Simulation summary

formula & case & method & remark & result \\
\hline
gaseous SiMe2(OSiMe3)2 & name: octamethyltrisiloxane & binary-encounter-Bethe (BEB) theory on G0W0 levels//ωB97X-D3(BJ) & this method missed its lab check & peak total electron-impact ionization cross section 38.4 Å² \\
gaseous SiBr(NMe2) & name: bromo(dimethylamido)silicon & binary-encounter-Bethe (BEB) theory on Hartree-Fock orbitals with an ωB97M-V threshold & this method missed its lab check & peak total electron-impact ionization cross section 14.7 Å² \\
gaseous WCl5(NH2) & name: amidopentachlorotungsten & binary-encounter-Bethe (BEB) theory on G0W0 levels//ωB97X-D3(BJ) & not checked against measurements & peak total electron-impact ionization cross section 25.1 Å²; electron energy at the peak of the ionization cross section 69 eV \\
gaseous VO & name: vanadium monoxide & binary-encounter-Bethe (BEB) theory on G0W0 levels//ωB97X-D3(BJ) & not checked against measurements & peak total electron-impact ionization cross section 6.26 Å²; electron energy at the peak of the ionization cross section 80 eV \\
gaseous MoO2Cl(NH2) & name: amidochlorodioxomolybdenum & binary-encounter-Bethe (BEB) theory on G0W0 levels//ωB97X-D3(BJ) & not checked against measurements & peak total electron-impact ionization cross section 13.3 Å²; electron energy at the peak of the ionization cross section 84 eV \\
gaseous CrOF3 & name: trifluorooxochromium & binary-encounter-Bethe (BEB) theory on G0W0 levels//ωB97X-D3(BJ) & not checked against measurements & peak total electron-impact ionization cross section 8.04 Å²; electron energy at the peak of the ionization cross section 118 eV \\
gaseous Si(NH2)3 & name: triamidosilicon & binary-encounter-Bethe (BEB) theory on Hartree-Fock orbitals with an ωB97M-V threshold & this method missed its lab check & peak total electron-impact ionization cross section 11.0 Å² \\
gaseous InBr3(NCMe) & name: (acetonitrile)tribromoindium & binary-encounter-Bethe (BEB) theory on G0W0 levels//ωB97X-D3(BJ) & this method missed its lab check & peak total electron-impact ionization cross section 23.5 Å² \\
gaseous SnOI & name: iodooxotin & binary-encounter-Bethe (BEB) theory on Hartree-Fock orbitals with an ωB97M-V threshold & this method missed its lab check & peak total electron-impact ionization cross section 10.3 Å² \\
gaseous CdS & name: cadmium monosulfide & binary-encounter-Bethe (BEB) theory on G0W0 levels//ωB97X-D3(BJ) & this method missed its lab check & peak total electron-impact ionization cross section 10.1 Å² \\
gaseous CF3COMe & name: 1,1,1-trifluoroacetone & binary-encounter-Bethe (BEB) theory on G0W0 levels//ωB97X-D3(BJ) & this method missed its lab check & peak total electron-impact ionization cross section 10.6 Å² \\
gaseous SeMe(OtBu) & name: (tert-butoxo)(methyl)selenium & binary-encounter-Bethe (BEB) theory on Hartree-Fock orbitals with an ωB97M-V threshold & this method missed its lab check & peak total electron-impact ionization cross section 18.7 Å² \\
gaseous BMe2(OiPr) & name: isopropoxydimethylborane & binary-encounter-Bethe (BEB) theory on G0W0 levels//ωB97X-D3(BJ) & this method missed its lab check & peak total electron-impact ionization cross section 18.6 Å² \\
gaseous Cr(CO)4(PF3) & name: tetracarbonyl(trifluorophosphine)chromium & binary-encounter-Bethe (BEB) theory on G0W0 levels//ωB97X-D3(BJ) & not checked against measurements & peak total electron-impact ionization cross section 22.0 Å²; electron energy at the peak of the ionization cross section 98 eV \\
gaseous MoO(NMe2)2 & name: bis(dimethylamido)oxomolybdenum & binary-encounter-Bethe (BEB) theory on G0W0 levels//ωB97X-D3(BJ) & not checked against measurements & peak total electron-impact ionization cross section 24.8 Å²; electron energy at the peak of the ionization cross section 74 eV \\
gaseous GaCl(OiPr) & name: chloro(isopropoxo)gallium & binary-encounter-Bethe (BEB) theory on Hartree-Fock orbitals with an ωB97M-V threshold & this method missed its lab check & peak total electron-impact ionization cross section 14.9 Å² \\
gaseous Hf(NH2) & name: amidohafnium & binary-encounter-Bethe (BEB) theory on G0W0 levels//ωB97X-D3(BJ) & not checked against measurements & peak total electron-impact ionization cross section 10.2 Å²; electron energy at the peak of the ionization cross section 52 eV \\
gaseous SbH2(NH2) & name: amidodihydridoantimony & binary-encounter-Bethe (BEB) theory on Hartree-Fock orbitals with an ωB97M-V threshold & this method missed its lab check & peak total electron-impact ionization cross section 7.90 Å² \\
gaseous Al(OAc)2 & name: bis(acetato)aluminium & binary-encounter-Bethe (BEB) theory on G0W0 levels//ωB97X-D3(BJ) & this method missed its lab check & peak total electron-impact ionization cross section 18.0 Å² \\